First-principles data

We ran HSE06 hybrid DFT on an O vacancy (charge +1; the missing O was bonded to 1 In, 1 Ga and 1 Zn; nearest metals In at 1.8 Å, Zn at 2.0 Å, Ga at 2.8 Å, In at 3.6 Å and Zn at 4.0 Å) in amorphous InGaZnO4 of low density (4.75 g/cm³) (remark: not checked against measurements; a learned potential made the glass) and found that its energy relative to the mean of the two neighbouring charge states (positive if this form is never stable) is 0.53 eV.
We ran ωB97M-V//r2SCAN+rVV10 with a CCSD(T) cluster correction on the etch step (*O)2Si(OH)2 + COF2(g) → (*O)2SiF(OH) + COF(OH)(g) (COF2 replacing OH) on hydroxylated low-quartz SiO2(0001) with 9.7 geminal Si-OH per nm² (cell area 1.44 nm²) (remark: r2SCAN+rVV10 missed its lab check on barriers) and found that its activation barrier (from the adsorbed state) is 1.38 eV, its transition-state energy (relative to the separated reactants) is 1.05 eV, its reverse barrier (from the adsorbed products) is 2.29 eV and its overall barrier (largest rise from any state to a later one, desorption included) is 1.38 eV.